Computed values

## Al-Ni compound Al₃Ni₂ in R-3m, (0001) surface, 9.9 Å slab
PET-OMat-S (machine-learned potential) results
surface energy: 1.10 J/m²

## tin germanide SnGe₂ in P3m1, Sb-for-Sn substitution (site 2 of 2), site fraction 1/8
GGA-PBEsol results
lattice constant a: 4.239 Å
lattice constant c: 10.41 Å
mean distance from the doped site to its 4 nearest neighbours: 2.673 Å
change in volume per atom: 1.095 %

## hexagonal tungstia in P6/mmm
HSE06@PBE results
theoretical band gap: 2.20 eV
measured: WO3 (hexagonal, P6/mmm): optical gap = 3.17 eV (nanostructure, hydrothermal nanosheet film grown with 20% ethanol, UV-Vis Tauc plot)

## ordered Ge₀.₇₅Si₀.₂₅O₂ in C2, In-for-Ge substitution (site 2 of 2), site fraction 1/6
PET-OMat-S (machine-learned potential) results
substitution energy: 3.13 eV

## Ga₂InAl₂P₃As₂ in Cm, (010) surface, 8.0 Å slab
GGA-PBE results
electron affinity: 4.04 eV

## BPSO₃ in P1
GGA-PBEsol results
longitudinal speed of sound in a polycrystal: 6.791 km/s
transverse speed of sound in a polycrystal: 4.389 km/s
elastic Debye temperature: 612.5 K

## rhodium iridium oxide RhIrO₄ in Cmmm, neutral Ir monovacancy, supercell of 24 atoms
GGA-PBE results
density of states within about 0.4 eV of the Fermi level: 0.627 states/eV per atom

## ε-tungsten hemicarbide
GGA-PBEsol results
density of states within about 0.4 eV of the Fermi level: 0.563 states/eV per atom

## WSSe in P-6m2, neutral W monovacancy (next to 6 Se), supercell of 24 atoms
PBE+D3(BJ) results
mean outward shift of the defect site's first shell of neighbours: -0.084 Å
largest shift of a host atom: 0.085 Å

## Al₅GaP₃As₃ in P3m1, neutral P interstitial, supercell of 48 atoms
DFT-LDA results
remark: doubtful: the moment doesn't fit the electron count, so bands are partly filled on this k-mesh
theoretical widest gap near the Fermi level: 0.343 eV
theoretical gap between filled and empty levels: 0.000 eV

## α-LiAlO2 in R-3m
r2SCAN+D3(BJ)-ATM results
elastic constant C44: 73.89 GPa

## C₂Si in P3m1
HSE03 results
theoretical band gap: 1.99 eV